First-principles data

Task: estimate the r²SCAN result for the neutral point defect V$_\text{Al}$ (site 6 of 6) in Al$_{6}$N$_{3}$P$_{2}$As (Pm) (simulation box of 24 atoms).
Answer: maximum change in position of a host atom 0.502 Å

Q: What does r²SCAN give for the point defect Ge$_\text{Si}$ in CaRuPtSi$_{2}$ (I$\bar{4}$m2) (1 in every 10 substituted)?
A: The lattice parameter a is 4.103 Å, the unit-cell edge length c is 10.08 Å, the mean distance between the dopant and its 5 nearest neighbours is 2.489 Å and the relative change in volume per atom is 0.731 %.

Task: estimate the HSE06 result for the (11$\bar{2}$0) surface of InGa$_{2}$B$_{2}$P$_{5}$ (R3m) (film 3.6 angstroms in thickness).
Answer: ionization energy 6.02 eV

Task: estimate the PBEsol result for P substituting for N (site 1 of 2) in IrN2 (P21/c) (1 in 32) (remark: doubtful: the cell isn't fully relaxed).
Answer: ΔE$_{sub}$ -0.15 eV

Q: What does B1WC give for Ge substituting for As (site 1 of 2) in Ba8AgAs5 (I-4) (10% Ge) (remark: doubtful)?
A: The calculated width of the largest electronic gap close to E$_{F}$ is 0.866 eV and the calculated occupied-unoccupied gap is 0.866 eV.

Task: estimate the r²SCAN result for the point defect Mo$_\text{Ta}$ in Li$_{2}$TaBiO$_{6}$ (R3) (1 in every 7 substituted).
Answer: lattice parameter a 5.217 Å, unit-cell edge length c 14.03 Å, mean distance between the dopant and its 6 nearest neighbours 1.929 Å and relative change in volume per atom 0.346 %

Q: What does HSE06 give for the neutral point defect Ca$_\text{Pt}$ (site 2 of 3) in Ca$_{2}$MnPt$_{4}$Ga$_{3}$ (P$\bar{4}$m2) (simulation box of 30 atoms)?
A: The average DOS within approximately ±0.4 eV of the Fermi level is 0.349 states/eV per atom, the DOS spin polarization near E$_{F}$ is -3.75 %, the net spin magnetic moment per cell is 13.69 μB and the largest atomic spin magnetic moment is 4.317 μB.

Q: What does LDA give for a sheet of WReTe$_{4}$ (P$\bar{1}$) (1L nanosheet)?
A: The calculated band-gap energy is 0.00 eV.